Simulation summary

monoclinic Al<sub>3</sub>Cu<sub>8</sub> in C2/m, No. 12, aluminum-site lead (next to 1 Al and 11 Cu), with 11.1% lead by r²SCAN+SOC => density of electronic states g(E) within roughly 0.4 eV on either side of the Fermi level 0.253 states/eV per atom
Ca2Cu4GaSi3 in P-4m2, neutral Si vacancy (4-fold site), 30-atom cell by r²SCAN+SOC => density of electronic states g(E) within roughly 0.4 eV on either side of the Fermi level 0.406 states/eV per atom
In2SnBi2 in C2/m by r2SCAN (remark: doubtful) => density of electronic states g(E) within roughly 0.4 eV on either side of the Fermi level 0.445 states/eV per atom
HfRuPtSi2 in I-4m2, Cu substituting for Pt, 1 in 5 by HISS => density of electronic states g(E) within roughly 0.4 eV on either side of the Fermi level 0.289 states/eV per atom
orthorhombic Ni<sub>5</sub>PdFe<sub>2</sub>Mn<sub>2</sub> in Pmmm, No. 47 by PBEsol => density of electronic states g(E) within roughly 0.4 eV on either side of the Fermi level 1.149 states/eV per atom, electron spin polarization in an energy window around E<sub>F</sub> 7.14 %, polycrystalline shear modulus in the Voigt-Reuss-Hill approximation 76.45 GPa, VRH Young's modulus 197.4 GPa, highest zone-center phonon frequency of the computed cell 295.0 cm^-1, largest on-site spin moment 2.993 μ_B
triclinic Pt<sub>5</sub>SrSb in P-1, No. 2, neutral antimony vacancy, 42 atoms/cell by HSE06 => density of electronic states g(E) within roughly 0.4 eV on either side of the Fermi level 0.517 states/eV per atom
orthorhombic LaBaSiGe in Cmc2<sub>1</sub>, No. 36 by HSE06 => density of electronic states g(E) within roughly 0.4 eV on either side of the Fermi level 0.553 states/eV per atom, ΔE<sub>mix</sub> vs. Cmcm BaLaSi<sub>2</sub> and Cmcm BaLaGe<sub>2</sub> 7.473 meV per atom
monoclinic Mo<sub>4</sub>TaS<sub>10</sub> in Cm, No. 8 by HSE06+D3(BJ) => density of electronic states g(E) within roughly 0.4 eV on either side of the Fermi level 0.159 states/eV per atom
AlNb<sub>4</sub>C<sub>3</sub> MAX phase, carbon-site silicon (site 1 of 2), with 16.7% silicon by r2SCAN => density of electronic states g(E) within roughly 0.4 eV on either side of the Fermi level 0.459 states/eV per atom
tetragonal Ga<sub>6</sub>ScLa in P4/mmm, No. 123, gallium-site aluminum (next to 8 Ga, 2 La and 2 Sc), 1-in-24 replacement by r²SCAN+rVV10 => density of electronic states g(E) within roughly 0.4 eV on either side of the Fermi level 0.416 states/eV per atom
hexagonal Au<sub>2</sub>Pd<sub>3</sub>Ca in P6/mmm, No. 191 by mBEEF => density of electronic states g(E) within roughly 0.4 eV on either side of the Fermi level 0.552 states/eV per atom
Cr3Si-type AlNb<sub>3</sub>, niobium-site copper, 1-in-24 replacement by PBEsol => density of electronic states g(E) within roughly 0.4 eV on either side of the Fermi level 1.054 states/eV per atom